Computed values

Compound  Space group  Case  Theory  Remark  Result
Ru  P63/mmc  in tension along [2-1-10], other stresses relaxed  DFT-r2SCAN  -  shortest Ru-Ru distance (among the unstrained crystal's neighbours, at the highest stress) 2.6 Å; longest Ru-Ru distance (among the unstrained crystal's neighbours, at the highest stress) 3.04 Å
an isolated pair of neutral Cr and Xe atoms  -  lowest electronic state found, head-on collision, by centre-of-mass energy  scalar-relativistic Hartree-Fock  not checked against measurements  distance of closest approach (at 1000 eV) 0.621 Å; distance of closest approach (at 3000 eV) 0.4407 Å
low quartz (silicon dioxide)  -  point defect N(i), in its lowest form at each charge  DFT-HSE06  not checked against measurements  transition level above valence band (+1/0) 2.29 eV; pressure coefficient of the transition level's height above the valence band (+1/0) 16 meV/GPa; pressure coefficient of the transition level's depth below the conduction band (+1/0) 89 meV/GPa
bare, unpassivated (100) TiN  -  C atom (bonded to 2 C and O, and to Ti of the surface) of intact adsorbed acetylacetone (enol), coverage 0.86 per nm²  RPBE ΔSCF on r2SCAN+rVV10 geometries  not checked against measurements  core-level C 1s binding-energy shift (relative to C bonded to O and 2 C in gaseous Hacac, 1.31, 1.38 and 1.49 Å from its heavy neighbours, after adding the adsorbate-free surface's work function) -4.76 eV
surface reaction Ta(NH)Cl(a) → Ta(NH)(a) + Cl(a) on the N termination of ε-TaN(10-11)  -  -  RPBE//rev-vdW-DF2  -  activation barrier from the adsorbed reactant 0.86 eV
the aqueous cleavage of the Ge-H bond of Ge(SiH3)2(OH)-H (a cluster model of SiGe) by F⁻  -  3 further explicit waters, etchant at 1 mol/L, associative path  ωB97M-V/SMD//B3LYP-D4  this method missed its lab check  Gibbs energy of the reactant complex relative to the separated reactants (25 °C) 26.0 kJ/mol; Gibbs energy of the intermediate relative to the separated reactants (adduct, 25 °C) 41.8 kJ/mol; Gibbs energy of the second transition state relative to the separated reactants (Ge-H breaks and 2 H transfers, 25 °C) 145.1 kJ/mol; Gibbs energy of the product complex relative to the separated reactants (25 °C) 26.6 kJ/mol
otherwise H-passivated Ge(110) surface  -  reaction SiH2Cl2(g) → SiH2Cl* + Cl* (dissociative adsorption) at two bonded surface atoms (bare Ge and bare Ge), 1.36 nm² cell  rev-vdW-DF2//r2SCAN+rVV10  not checked against measurements  adsorption energy before reaction (negative if bound) -0.31 eV; reaction energy (from the separated reactants to the product) -1.22 eV
amorphous Ga-Zn mixed oxide with a molar Ga-to-Zn ratio of 2:1  -  Ga atom (with a share of the trapped electrons; neighbours O at 1.88, 1.89 and 1.90 Å; nearest metal Ga at 2.42 Å; 3.06 Å from the defect) at an O vacancy holding one H (charge -1; as H on metal; the missing O was bonded to 3 Ga; nearest metals Ga at 1.8 Å, Ga at 2.4 Å, Ga at 2.5 Å, Ga at 2.6 Å and Zn at 3.0 Å)  r2SCAN ΔSCF  not checked against measurements; a learned potential made the glass; metals trap two of the electrons, and in HSE06 such forms are almost never as stable as charge +1; without the cell's charged background, about 0.2 eV higher per unit of positive charge  core-level Ga 2p binding-energy shift (relative to its element's mean in the defect-free film) -0.46 eV
Br-atom loss on electron ionization of gaseous SiH2FBr (products: SiH2F⁺ + Br + 2 e⁻)  -  -  CCSD(T)//ωB97X-D3(BJ)  not checked against measurements  thermochemical threshold energy at 0 K 12.16 eV
amorphous Ga2O3  -  O atom (bonded to 3 Ga; 2.73 Å from the defect) at interstitial H (charge -1; as H on metal; nearest metals Ga at 1.6 Å, Ga at 2.2 Å, Ga at 2.5 Å, Ga at 2.6 Å and Ga at 3.2 Å)  LAK on r2SCAN geometries  such values missed their lab check; a learned potential made the glass; usually not the lowest form at this charge; includes a lasting rearrangement of the glass  quadrupole coupling C_Q of ¹⁷O 3.16 MHz
amorphous Si3N4 with 4.3 NH2 and 4.3 NH per 100 Å² of surface  -  reaction RuO4 → RuO4* (in which the surface's Si-N bond parts) at a full inhibitor layer of 1,2,4-triazole (bound by triazole + NH2* → C2H2N3* + NH3; 3.4 per nm²), less one molecule per cell,, 1.16 nm² cell, gas at 10 Pa  transition-state theory on r2SCAN+rVV10  not checked against measurements; from a constrained structure, not a true saddle; its edge-sharing tetrahedra may be unusually reactive; one patch of a glass that a learned potential made; the slab has a lower form; with estimated vibrations  log10 of the prefactor of the reaction from the adsorbed state in s⁻¹ (250 °C) 12.3; log10 of the rate constant of the reaction from the adsorbed state in s⁻¹ (250 °C) -19.8
melt-quenched amorphous InGaZnO4 (quench rate 270 K/ps)  -  O atom (bonded to 3 In and 1 Zn; 3.03 Å from the defect) at interstitial H (charge -1; as H on metal; nearest metals Zn at 1.7 Å, In at 1.8 Å, Ga at 2.5 Å, Zn at 3.3 Å and Zn at 3.3 Å)  LAK on r2SCAN geometries  such values missed their lab check; a learned potential made the glass; usually not the lowest form at this charge  quadrupole coupling C_Q of ¹⁷O 0.91 MHz
production of O2CH⁻ plus Ru(O2CH)2 by dissociative attachment of a free electron to vapor-phase Ru(O2CH)3  -  -  B2GP-PLYP-D3(BJ)//ωB97X-D3(BJ)  not checked against measurements  thermochemical threshold energy at 0 K -0.21 eV
ruthenium silicide (Ru2Si)  Pnma  substrate-free layer, 0.4 nm thick, parallel to the (010) plane, 2 atomic layers, 300 K, current along [001]  PBEsol + non-self-consistent spin-orbit coupling on rescaled r2SCAN geometries  not checked against measurements; very sensitive to the Fermi level  ballistic conductance per width 1.64 G₀/nm; ballistic conductance per cross-sectional area 0.318 ×10¹⁵ S/m²; ratio to the bulk's ballistic conductance per area 0.623; ratio to the bulk's conductivity (at the same constant relaxation time) 0.404
OSG (SiCOH) with two methyl groups per three Si atoms (modeled as Si27C18O45H54)  -  one Ne atom  transition-state theory on rev-vdW-DF2 on r2SCAN+rVV10 geometries  not checked against measurements; the glass is a bond-switching model; uncertain by an order of magnitude or more; a real film may be far more permeable; in some cells a lower path may be missing, or the top is approximate, as no saddle converged  log10 of the permeability in mol/(m s Pa) (dilute gas, 25 °C, median over 5 cells) -15.2; log10 of the permeability in mol/(m s Pa) (dilute gas, 200 °C, median over 5 cells) -14.4; log10 of the permeability in mol/(m s Pa) (dilute gas, 400 °C, median over 5 cells) -13.9
(0001) Al0.25Ga0.75N capped with Al2O3  -  O atom (bonded to 2 Al at 1.71 to 1.72 Å with an angle of 137°; 5.1 Å from the defect's centre; 1.5 Å into the amorphous Al2O3 from the interface at the N face (000-1) of Al0.25Ga0.75N) at an O vacancy (charge 0; 1.1 Å into the amorphous Al2O3 from the interface at the N face (000-1) of Al0.25Ga0.75N) in a stack  PBEsol ΔSCF on HSE06 geometries  atoms' shifts narrowly missed their lab check; one small model of the interface; the glass has partly ordered; atoms move off their sites  core-level O 1s binding-energy shift (relative to the same atom without the defect) 0.04 eV; initial-state part of the O 1s shift (relative to the same atom without the defect) 0.02 eV; final-state (screening) part of the O 1s shift (relative to the same atom without the defect) 0.02 eV
bare Ag(111)  -  ordered monolayer of the thiol C18H38S (R-SH → RS* + ½ H2, R = octadecyl), 5.56 molecules per nm², 2 per cell  optB88-vdW on rev-vdW-DF2 geometries  not checked against measurements; without the metal adatoms that real thiolates bind  reaction energy per molecule (from the uncoated surface and the gas, negative if favourable) -2.79 eV
unsupported ultrathin film of rutile-phase TiO2 (P42/mnm) consisting of 4 cation planes parallel to (110)  -  2×1 cell, with 4 HF taken up on each face per 38 Å² cell  PBEsol on r2SCAN+rVV10 geometries  not checked against measurements; some molecules are loosely bound and turn easily; sensitive to the arrangement of H  magnitude of the difference between its faces' vacuum levels 0.00 eV
uncovered (110) face of molybdenum  -  Ga atom (in CH3Ga; bonded to C, and to 4 Mo of the surface) of reacted GaMe3 (split into CH3Ga (on Mo) and 2 × CH3 (on Mo)), coverage 0.89 per nm²  r2SCAN on r2SCAN+rVV10 geometries  other products may be lower  Bader charge of Ga (ground state) 0.22 e; Bader charge of Ga (with the core hole, counting its charge) -0.02 e; adsorbate's gain of Bader electrons with the core hole (which overstates the charge transfer) 1.19
intermediate of the gas-phase oxidative addition MoCp(CO)(NO) + CH4 → MoH(CH3)Cp(CO)(NO)  -  singlet, with both the old and the new bonds  ωB97X-D3(BJ)  -  total Hirshfeld charge on the first reactant's atoms -0.08 e
clean (111) facet of Cu  -  reaction Hf(NMe2)4 → Hf(NMe2)3* + NMe2* (Hf(NMe2)4 = tetrakis(dimethylamido)hafnium) at a full inhibitor layer of 1-hexyne (bound by BuCCH → C6H9* + ½ H2; 6.1 per nm²), less one molecule per cell,, 1.48 nm² cell, gas at 10 Pa  transition-state theory on rev-vdW-DF2//r2SCAN+rVV10  not checked against measurements; a surface atom is drawn up, over an unknown barrier; from a constrained structure, not a true saddle; its electronic state is in doubt; the inhibitors move aside, over an unknown barrier; with estimated vibrations  log10 of the rate constant of the reaction from the adsorbed state in s⁻¹ (250 °C) -31.0
the gas-phase ligand exchange SiCl(CH3)3 + SiH3N(CH3)2 → Si(CH3)3(N(CH3)2) + SiH3Cl  -  -  ωB97X-D3(BJ)  -  Si-N distance (new bond in the first product) 1.74 Å; Si-N Mayer bond order (new bond in the first product) 1.07; Hirshfeld charge on the Si in the first product 0.41 e; Si-Cl distance (new bond in the second product) 2.05 Å; Si-Cl Mayer bond order (new bond in the second product) 1.13; Hirshfeld charge on the Si in the second product 0.34 e
amorphous In-Ga mixed oxide with a molar In-to-Ga ratio of 1:1  -  O atom (bonded to 2 In and 1 Ga; 2.71 Å from the defect) at interstitial H (charge -1; as H on metal; nearest metals Ga at 1.6 Å, Ga at 2.5 Å, Ga at 2.5 Å, In at 2.9 Å and Ga at 3.2 Å)  LAK on r2SCAN geometries  such values missed their lab check; a learned potential made the glass; usually not the lowest form at this charge  quadrupole coupling C_Q of ¹⁷O 5.31 MHz
clean C54-TiSi2(001)  -  reaction Hf(OiPr)4 → C12H27HfO4* + H* (by C-H scission; Hf(OiPr)4 = tetraisopropoxohafnium), 1.57 nm² cell  rev-vdW-DF2//r2SCAN+rVV10  not checked against measurements; the slab has a lower form  reaction energy (from the separated reactants to the adsorbed products) -2.96 eV
bare, unpassivated (110) RuAl  -  C atom (in CO; bonded to O, and to 2 Ru of the surface) of reacted W(CO)6 (split into C4O4W (on Al and Ru) and 2 × CO (on Ru)), coverage 1.00 per nm²  RPBE ΔSCF on r2SCAN+rVV10 geometries  its lab check passed, but had no case like this; other products may be lower  core-level C 1s binding energy (from the Fermi level, calibrated to one measured line) 285.63 eV
F-covered Rh(111) (4.0 F atoms per nm² on the terrace)  -  etch step *RhF3 + *F → RhF4(g) (the Rh is an adatom, and takes F from the terrace), 0.99 nm² cell  r2SCAN+rVV10  r2SCAN+rVV10's magnetism here may be an artefact  Rh-F distance at the transition state (a bond that the reaction forms) 2.62 Å; Rh-F distance at the transition state (a bond that the reaction breaks, shortest of 3) 2.63 Å; Rh-F distance at the transition state (a bond that the reaction breaks, longest of 3) 4.76 Å; lower bound on the transition state's imaginary frequency 121 cm-1
the reaction MoOCl3* → MoCl3* + O* on Si-terminated tetragonal MoSi2(112)  -  -  r2SCAN+rVV10//rev-vdW-DF2  the same calculation in rev-vdW-DF2 missed its lab check; the saddle has no imaginary mode on a rigid slab; it probably has a faster way to split  activation barrier from the adsorbed reactant 0.70 eV; energy of the transition state relative to the gas-phase reactant -2.67 eV
addition reaction RuO4 + Si2H6 → RuO2(SiH3O)2 in the gas phase  -  -  PBE0-D3(BJ) on a saddle from the learned potential OrbMol-v2  not checked against measurements; DFT didn't confirm this saddle  transition-state electronic energy relative to the separated reactants (singlet path) 53.9 kJ/mol
a-HfO2 (6.7 OH/nm²)  -  surface O atom (bonded to H and 3 Hf; 2.5 Å below the adsorbate-free surface's top heavy atom) beside reacted HCOOH (split into CHO2 (on Hf) and H (on O)), coverage 0.84 per nm²  r2SCAN on r2SCAN+rVV10 geometries  one small patch, and a learned potential made the glass; other products may be lower  Bader charge of O (ground state) -1.37 e; Bader charge of O (with the core hole, counting its charge) -0.86 e
hydroxylated monoclinic ZrO2(-111), with 4.5 bridging OH per nm²  -  reaction [C4H10O3P]H* + Hf(NMe2)4 → [C4H10O3P]Hf(NMe2)3* + HNMe2 (Hf(NMe2)4 = tetrakis(dimethylamido)hafnium) at a full inhibitor layer of butylphosphonic acid (bound by BuPO3H2 + OH* → PC4H10O3* + H2O; 4.5 per nm²), less one molecule per cell,, 1.33 nm² cell, gas at 10 Pa  transition-state theory on optB88-vdW//r2SCAN+rVV10  not checked against measurements; a chelated product may be lower; from a constrained structure, not a true saddle; the reference layer relaxed to a lower form; the top may be a constrained point on the way into the layer; with estimated vibrations  log10 of the net rate per site in s⁻¹, ignoring competing reactions (150 °C) 3.4; log10 of the net rate per site in s⁻¹, ignoring competing reactions (250 °C) 1.3; log10 of the net rate per site in s⁻¹, ignoring competing reactions (350 °C) -0.2
isolated neutral Be–Tl atom pair  -  lowest electronic state found, positive if the Tl end is positive  scalar-relativistic r2SCAN  -  dipole moment (0.15 Å apart) -0.10 D; dipole moment (0.2 Å apart) -0.22 D; dipole moment (0.25 Å apart) -0.44 D; dipole moment (0.3 Å apart) -0.67 D; dipole moment (0.35 Å apart) -0.69 D; dipole moment (0.4 Å apart) -0.61 D
elemental silicon  -  point defect C(Si), neutral, 1e20 defects/cm³  PBEsol (partly with r2SCAN force constants) + T-matrix and Boltzmann transport  the same calculation in r2SCAN missed its lab check  lattice thermal conductivity at 300 K (free paths limited by boundaries to 20 nm) 12.3 W/(m K); lattice thermal conductivity at 300 K (free paths limited by boundaries to 100 nm) 25.0 W/(m K); lattice thermal conductivity at 300 K (free paths limited by boundaries to 1000 nm) 48.6 W/(m K)